{"formula": "Pd5ZnSi", "sg": "P4/mmm, tetragonal", "xc": "r²SCAN", "Vzz(Zn) [×10²¹ V/m²]": -0.16, "quadrupole asymmetry parameter for zinc": 0.00, "unsigned quadrupole coupling constant (QCC) of Zn [MHz]": 0.476, "highest pure quadrupole resonance frequency of zinc [MHz]": 0.143, "Vzz(Si) [×10²¹ V/m²]": 0.06, "quadrupole asymmetry parameter for silicon": 0.00}
{"formula": "YPd2In2", "sg": "P4/nmm", "xc": "r²SCAN", "density of states at the Fermi level [per eV per atom]": 0.52}
{"formula": "Ru4AgGa5", "sg": "P4/mmm, tetragonal", "case": "Ru-99 Moessbauer spectrometry", "xc": "r²SCAN", "average Mössbauer isomer shift (IS) referenced to ruthenium metal [mm/s]": -0.62}
{"formula": "TlAcTiS4", "sg": "P21/m, monoclinic", "xc": "r²SCAN+rVV10", "average partial charge on thallium by Bader partitioning [e]": 0.68, "average partial charge on actinium by Bader partitioning [e]": 2.09, "average partial charge on titanium by Bader partitioning [e]": 1.76, "average partial charge on sulfur by Bader partitioning [e]": -1.13}
{"formula": "CaAgF3", "sg": "Pnma, orthorhombic", "xc": "r²SCAN", "energy spacing of the two uppermost valence bands [eV]": 0.00}
{"formula": "Y4PtAsS2", "sg": "P2/m", "xc": "r²SCAN", "plasma frequency ωp [eV]": 2.61, "rms electron group velocity at EF [×10⁵ m/s]": 3.48, "product of resistivity and mean free path [×10⁻¹⁶ Ω m²]": 26.7, "minimum plasma frequency [eV]": 2.17, "ωp,max [eV]": 2.91, "resistivity–mean free path product along the best axis [×10⁻¹⁶ Ω m²]": 21.6}
{"formula": "BaMg2Zn3", "sg": "Cmcm", "xc": "r²SCAN", "volume per atom [Å^3/atom]": 23.7}
{"formula": "BaPt2Sb2", "sg": "P21/m, monoclinic", "xc": "r²SCAN", "ratio of absorption cross-section to particle volume for a small sphere suspended in water at wavelengths of 400 to 700 nm [μm²/μm³]": 22, "ratio of absorption cross-section to particle volume for a small sphere suspended in water at wavelengths of 700 to 1350 nm [μm²/μm³]": 7.4}
{"formula": "Au4InSn12", "sg": "Im-3", "xc": "r²SCAN", "DOS at the Fermi level (SOC included) [per eV per atom]": 0.43}
{"formula": "Cs2LiTiCl6", "sg": "Immm, orthorhombic", "xc": "r²SCAN+U+rVV10 shifted to the HSE06 gap", "n∞": 1.79, "electronic dielectric constant": 3.20, "optical constant n at 589 nm": 1.82, "photon energy hν at the 1 per micron onset of direct absorption [eV]": 2.89, "calculated onset energy in excess of the band gap Eg [eV]": 0.33, "photon energy hν at the 10 per micron onset of direct absorption [eV]": 4.63}
{"formula": "Sr2La4Bi3N2", "sg": "I4/mmm, tetragonal", "xc": "r²SCAN+rVV10", "optical dielectric constant (real part, 633 nm)": 11, "dielectric loss factor ε″ at 633 nm wavelength": 6.0}
{"formula": "CeMoN3", "sg": "Pnma", "xc": "r²SCAN", "absorptive part of the interband relative permittivity at 0.5 eV": 29, "absorptive part of the interband relative permittivity at 0.75 eV": 23, "absorptive part of the interband relative permittivity at 1 eV": 20, "absorptive part of the interband relative permittivity at 1.25 eV": 14, "absorptive part of the interband relative permittivity at 1.5 eV": 11, "absorptive part of the interband relative permittivity at 2 eV": 16}